DFT results

Compound	Space group	System	Method	Remark	Result
decomposition of adsorbed SiH(CH$_3$)$_3$ to adsorbed SiH(CH$_3$)$_2$ and adsorbed CH$_3$ on the W(110) surface	-	-	rev-vdW-DF2	this method missed its lab check; the path may rise further; it probably has a faster way to split; only an estimate, as no saddle converged; a reactant or product has no intact minimum	energy of the transition state relative to the gas-phase reactant -0.92 eV
gaseous SiF3O	-	name: trifluorosiloxy radical	ωB97X-D3(BJ)	-	zero-point energy 0.325 eV; lowest harmonic wavenumber 103 cm-1; highest harmonic wavenumber 1025 cm-1
tetragonal ordered Ge$_{0.25}$Si$_{0.75}$	P$\bar{4}$m2	$\mathrm{Te_{Ge}}$ defect, an ordered alloy	r2SCAN	may be far off, from a poor partition	Bader charge of the Te atom (defect charge +2) -0.64 e; Bader charge of the Te atom (defect charge +1) -0.53 e; Bader charge of the Te atom (defect charge 0) -0.52 e
Nb on Mo's site beside an adatom of H in free-standing monolayer 2H-MoTe2	-	-	r2SCAN+rVV10	the same atoms are lower as another defect; not checked against measurements	formation energy when neutral (from bcc Nb, H2 gas and bcc Mo) -0.11 eV
SiBCN glass (H atomic fraction 8%, model stoichiometry Si$_{28}$B$_{24}$N$_{54}$C$_8$H$_{10}$)	-	reaction B-C + NH3 → B-NH2 + H-C of one molecule with one B-C bond, lowest found in a search over such bonds	rev-vdW-DF2 on r2SCAN+rVV10 geometries	the same calculation in r2SCAN+rVV10 missed its lab check on reaction energies; the glass is a bond-switching model; this glass's gap and easiest reactions may be those of defects	reaction energy (from the free gas and the empty glass, negative if favourable) -1.83 eV
Sb substituting for Si at the Σ9 (221)[1-10] symmetric tilt grain boundary in fluorite CoSi2	-	one solute atom per 1.27 nm²	RPBE	not checked against measurements	segregation energy from a substitutional site in bulk CoSi2 (negative if bound) (most stable site) -0.60 eV
homogeneous gas-phase protolytic reaction between SiHCl₃ and (CH₃)₂NNH₂ producing SiCl₃NHN(CH₃)₂ and H₂	-	-	CCSD(T)//ωB97X-D3(BJ)	the same calculation in ωB97M-V missed its lab check on activation energies	activation enthalpy at 298 K (from separated reactants, singlet path) 154.2 kJ/mol
CH$_2$CHCCH on the mixed aluminum/cobalt-terminated CoAl (110) surface	-	-	rev-vdW-DF2	this method missed its lab check on binding energies	harmonic free energy of adsorption at 10 Pa (200 °C) -1.68 eV; harmonic free energy of adsorption at 10 Pa (300 °C) -1.37 eV; harmonic free energy of adsorption at 10 Pa (400 °C) -1.06 eV
hexagonal GaN (P63mc) with Se substituting for 2.78% of the N atoms (1.2×10²¹ cm⁻³)	-	periodic array of neutral dopants, at the undoped r2SCAN lattice, no spin-orbit coupling	HSE06 on r2SCAN geometries	not checked against measurements	shift of the valence band edge on doping (aligned at the host's cores) 0.003 eV; spectral weight kept by the valence band edge 95 %; share of the valence band edge on Se 5.1 %; shift of the conduction band edge on doping (aligned at the host's cores) -0.137 eV; spectral weight kept by the conduction band edge 96 %; share of the conduction band edge on Se 0.8 %
free-standing TiO$_2$(100) (α-PbO$_2$-type parent phase, Pbcn, No. 60, thickness of 8 cation layers)	-	indexed on a 4.5 × 5.5 × 4.9 Å cell, bare	r2SCAN+rVV10	the same calculation in HSE06 missed its lab check; the k-mesh can miss a band edge	ionisation energy (from the bulk band edge, mean of both faces) 8.16 eV
gaseous NCl3⁻	-	doublet, much stretched, anion of: nitrogen trichloride	ωB97X-D3(BJ)	-	zero-point energy 0.127 eV
Si(110), with one H on each top Si atom	-	etch step (*Si)(*SiH)SiF2 + H2O2(g) → (*Si)SiF2(OH) + *SiH(OH) (H2O2 breaking the Si-Si chain bond; once the site has reacted with 1 HF), 1.25 nm² cell	r2SCAN+rVV10	its k-points omit Γ, so the gap may be too wide	highest occupied level of the slab (before the step, relative to vacuum) -5.50 eV; lowest unoccupied level of the slab (before the step, relative to vacuum) -3.45 eV; highest occupied level of the slab (after the step, with any gaseous product gone, relative to vacuum) -5.30 eV; lowest unoccupied level of the slab (after the step, with any gaseous product gone, relative to vacuum) -3.26 eV
amorphous ternary oxide containing indium and gallium in a mole ratio of 3 to 1	-	O atom (bonded to 1 In and 2 Ga; 2.88 Å from the defect) at an O vacancy (charge +2; the missing O was bonded to 2 In and 2 Ga; nearest metals In at 2.2 Å, Ga at 2.4 Å, In at 2.5 Å, Ga at 2.6 Å and Ga at 3.4 Å)	LAK on r2SCAN geometries	such values missed their lab check; a learned potential made the glass; includes a lasting rearrangement of the glass	quadrupole coupling C_Q of ¹⁷O 4.53 MHz
the gas-phase dissociation SnH3F⁻ → SnH3⁻ + F	-	-	ωB97M-V//ωB97X-D3(BJ)	not checked against measurements	dissociation energy at 0 K 3.34 eV
reaction SiC* → C* + Si* on Si-terminated MnP-type RhSi(011) (axes b < a < c)	-	-	RPBE//rev-vdW-DF2	not checked against measurements; the surface itself rearranges	reaction energy (each species adsorbed separately) -0.31 eV
β-ZrF4(100) with one added ZrF4 unit	-	ligand transfer F* + SiHCl(CH3)2 → Cl* + SiHF(CH3)2, which hands Cl to the added Zr atom (originally bonded to 6 F), 1.54 nm² cell	RPBE//r2SCAN+rVV10	not checked against measurements	adsorption energy before reaction (negative if bound) 0.06 eV; reaction energy (from the separated reactants to the separated products) 0.04 eV; reaction energy (from the separated reactants to the adsorbed products, before desorption) -0.07 eV; desorption energy of the gaseous product 0.11 eV
In$_2$O$_3$ (amorphous)	-	O atom (bonded to 3 In; 3.08 Å from the defect) (the higher in coupling of 2 such) at an O vacancy holding one H (charge -1; as H on metal; the missing O was bonded to 3 In; nearest metals In at 2.1 Å, In at 2.4 Å, In at 2.5 Å, In at 3.2 Å and In at 3.6 Å)	HSE06 on r2SCAN geometries	such values missed their lab check; a learned potential made the glass; it may ionize in a larger cell; metals trap two of the electrons, and in HSE06 such forms are almost never as stable as charge +1; includes a lasting rearrangement of the glass	quadrupole coupling C_Q of ¹⁷O 4.15 MHz
perovskite compound SrZrO$_3$	-	(111) film at -2% biaxial strain, space group P21/c, pseudocubic axes a ≤ b ≤ c, single domain at 0 K and fixed strain	LDA	not checked against measurements	permittivity between fields of ±1 MV/cm (normal to the film) 31.4; polarization induced by 1 MV/cm (normal to the film) 2.69 μC/cm²; energy density stored at 1 MV/cm (normal to the film) 1.35 J/cm³
polar orthorhombic (Pca21) ZrO2 with Ti on 6.25% of the cation sites	-	clamped to the polar phase's (111) plane at -1% biaxial strain, in its own lowest orientation, one quasi-random Zr30Ti2O64 cell	r2SCAN+rVV10	-	effective coordination number of Ti 6.0; mean bond length of Ti 2.018 Å; effective coordination number of Zr 6.8; mean bond length of Zr 2.137 Å; effective coordination number of O 3.4; mean bond length of O 2.126 Å
intermediate in the aqueous cleavage of the Si-Si bond of Si(GeH3)2(OH)-SiH3 (a cluster model of SiGe) by water	-	3 further explicit waters, in pure water, direct path with no adduct; at this point: with the bond broken and a new group on the center	B3LYP-D4/C-PCM	-	Si-Si distance (bond to the leaving group) 4.184 Å
zincite (zinc(II) oxide)	-	$\mathrm{V_{Zn}}$-$\mathrm{Mg_{Zn}}$ complex, charge -1, spin 1/2, about Cs symmetry, nucleus: Zn with 4 O at 1.96 to 1.99 Å, 3.56 Å from the atom with the most spin, mean of 2 alike	PBEsol on HSE06 geometries	-	quadrupole coupling eQVzz/h of ⁶⁷Zn 2.80 MHz; net spin on the atom (in its Voronoi cell) 0.001 electrons
O diffusion along the coincidence interface of Mo(110) with Ta-terminated WC-type TaN(0001)	-	matched at 15:14 surface cells, rotated by 0.4°, TaN strained by 1.4% and -0.7%	RPBE	the same calculation in r2SCAN missed its lab check; an idealized interface	segregation energy from its most stable site in bulk Mo (negative if bound) -2.33 eV
Cl substituting for Ru at the coincidence interface of RuAl(110) with Si-terminated 3C-SiC(111)	-	one solute atom per 1.64 nm², matched at 13:20 surface cells, rotated by 16.1°, SiC strained by 0.8% and -1.3%	r2SCAN	not checked against measurements; an idealized interface, with no sites tried inside the SiC; the host has moments that may be an artifact; includes a transfer of charge that parted faces wouldn't have	free-surface segregation energy from a substitutional site in bulk RuAl (negative if bound) (solute on the SiC fracture surface) -5.45 eV
N_O in amorphous In-Ga-Zn-O (In:Ga:Zn = 2:3:1)	-	at an O site originally bonded to Ga at 1.91 Å, Zn at 1.95 Å, Zn at 1.98 Å, In at 2.20 Å, Fermi level at the conduction band minimum, against ½N2 and ½O2	HSE06	a learned potential made the glass; not checked against measurements, and a related check on crystals missed; a single hole may be bound too weakly; one site in one model	formation energy (charge 0) 4.77 eV